Simulation summary

Crystal & Space group & Functional & Interband ε2 (0.5 eV) & Interband ε2 (0.75 eV) & Interband ε2 (1 eV) & Interband ε2 (1.25 eV) & Interband ε2 (1.5 eV) & Interband ε2 (2 eV) \\
\hline
CaGaNi & Pnma & r2SCAN & 52 & 44 & 37 & 29 & 24 & 11 \\